hydrogen-terminated germanium (111) with one Ge-H bond per top-layer atom, etch step (*Ge)SiBr3 + HF(g) → *GeH + SiBr3F(g) (HF breaking the last Si-Ge back bond), 1.25 nm² cell | r²SCAN+rVV10 | dipole change Δμ per cell along the outward surface normal (TS minus starting surface): -0.20 e Å | net charge on the reacting Ge atom at the transition state from Hirshfeld population analysis: 0.01 e | net charge on the reacting Si atom at the transition state from Hirshfeld population analysis: 0.27 e | net charge on the reacting F atom at the transition state from Hirshfeld population analysis: -0.13 e | net charge on the reacting H atom at the transition state from Hirshfeld population analysis: 0.03 e | dipole moment change Δμ_z per cell (z pointing out of the surface, after minus before the step, any volatile product removed): 0.18 e Å
α-cristobalite SiO2(101) with a single-silanol density of 4.9 nm⁻², reaction In-O-H* + GaMe3 → In-O-GaMe2* + CH4 (next cycle's ligand exchange; following O-H* + InMe3 → O-InMe2* + CH4 and then O-InMe2* + H2O → O-InMe(OH)* + CH4 and then O-InMe(OH)* + H2O → O-In(OH)2* + CH4; the grafted In is bonded to one O and one OH of the surface), 1.63 nm² cell | r²SCAN+rVV10 (remark: the saddle covers only a later part of the step; the starting surface has a lower form) | outward dipole change Δμ per cell (TS − initial surface): -0.09 e Å
β-Si3N4(0001) slab capped with 6.0 NH2/nm² and 6.0 NH/nm², etch step (*N)SiF3 + HCl(g) + NH3(g) → *NH + NH3(g) + SiClF3(g) (HCl breaking the last Si-N back bond, with NH3 as the proton's relay; once the site has reacted with 2 HF), 1.50 nm² cell | r²SCAN+rVV10 | dipole moment change Δμ_z per cell (z pointing out of the surface, after minus before the step, any volatile product removed): 0.37 e Å